At the G₀W₀@r2SCAN (with r2SCAN's spin-orbit coupling added) level, cesium tetrafluoroarsenate(III) in P21, no. 4 shows a calculated smallest direct gap from G0W0 with spin-orbit coupling of 8.01 eV and a calculated offset of the smallest direct gap above the band gap in G0W0 with SOC of 0.04 eV.